Crystal & Case & Functional & Remark & In 1s XPS binding energy shift (initial-state approximation) referenced to the mean of all In sites in the defect-free film [eV] & ΔEB(In 1s, initial state) with respect to the same site in the defect-free cell [eV] \\
\hline
amorphous InGaZnO4 of low density (5.24 g/cm³) & In atom (bonded to 5 O and 1 H; to 5 O without the defect; 1.94 Å from the defect) at an O vacancy holding one H (charge +1; as H on metal; the missing O was bonded to 2 In and 1 Zn; nearest metals In at 2.0 Å, In at 2.1 Å, Zn at 2.2 Å, Zn at 3.1 Å and Ga at 3.2 Å) & r2SCAN & not checked against measurements; a learned potential made the glass; without the cell's charged background, about 0.2 eV higher per unit of positive charge; with the core hole its sign may differ & 0.30 & 0.54 \\